Computed values

compound & symmetry & case & functional & remark & result \\
\hline
monoclinic PdNi$_3$Ge$_4$ & No. 6 & - & PBEsol & - & density of states within about 0.2 eV of the Fermi level 0.297 states/eV per atom \\
PtPd3Ni2Si3 & Amm2 & - & optB88-vdW & - & theoretical band gap 0.00 eV \\
trigonal In$_2$GaAlP$_4$ & No. 156 & - & PBEsol & - & formation energy -0.31 eV/atom \\
monoclinic NaAgLi$_2$H$_8$N$_4$ & No. 5 & - & vdW-DF2 & - & hole mass (harmonic mean over directions) 1.775 m_e \\
hexagonal Ta$_2$InSnS$_4$ & No. 187 & under uniaxial strain of +1.5% in the [0001] direction, other dimensions fixed & PBEsol & - & mean distance to the nearest neighbour 2.557 Å; shortest distance from Sn to its first shell of neighbours 2.815 Å; longest distance from Sn to its first shell of neighbours 2.850 Å \\
rhombohedral Ga$_2$LuAlO$_6$ & No. 146 & +1% [0001] uniaxial strain & PBE & - & volume 10.6 Å³/atom \\
cubic LiAuCuTl & No. 216 & in the LiAuCuAl lattice & vdW-DF-C09 & - & density of states within about 0.2 eV of the Fermi level 0.227 states/eV per atom; mean Fermi velocity 13.33 10⁵ m/s \\
tetragonal lutetium niobate & No. 115 & - & r2SCAN & - & lattice constant a 3.551 Å; lattice constant c 5.337 Å; density 8.189 g/cm³; mean distance to the nearest neighbour 2.071 Å; shortest distance from Nb to its first shell of neighbours 2.004 Å; longest distance from Nb to its first shell of neighbours 2.004 Å \\
monoclinic In$_2$NSb & No. 8 & -3.6% [100] uniaxial strain & r2SCAN & doubtful: the average over energy may be far from the value at the Fermi level itself, and can even change the other way & density of states within about 0.2 eV of the Fermi level 0.148 states/eV per atom \\
Ba2SrSeO6 & R-3 & on the lattice of Ba2SrTeO6 & HSE06@PBE & - & theoretical smallest direct gap 3.900 eV \\
cupric oxide & - & free-standing 2D crystal & r2SCAN & - & work function 4.85 eV \\
trigonal InAu$_2$Sb$_3$ & No. 156 & external pressure of 1.5 GPa & PET-MAD-S 1.6 (machine-learned potential) & - & volume 30.0 Å³/atom \\
trigonal Sc$_3$InGa$_2$N$_6$ & No. 156 & - & PBEsol & - & static dielectric constant 45.5 \\
ScTiTaO6 & P42nm & on the lattice of AlTiTaO6 & PBE & - & mean distance to the nearest neighbour 1.938 Å; mean distance from the Sc site to its 6 nearest neighbours 2.039 Å \\
Eu2Zn5Pb & Cmcm & - & PBE+U & - & lattice constant a 4.654 Å; lattice constant b 17.00 Å; lattice constant c 9.345 Å \\
Cd2Hg2SeTe3 & Cm & - & PBE & - & formation energy -0.33 eV/atom \\